DFT results

crystal; space group; case; functional; remark; effective activation energy of Ru vacancy diffusion along the c axis at 300 °C (formation + migration) [eV]; effective activation energy of Si vacancy diffusion along the c axis at 300 °C (formation + migration) [eV]; effective activation energy of Ru interstitial diffusion along the c axis at 300 °C (formation + migration) [eV]
Ru₂Si; Pnma, #62; 0.2 at% Si above stoichiometry; r²SCAN + dilute-defect thermodynamics; this method missed its lab check on diffusion in compounds; 2.88; 5.82; 4.92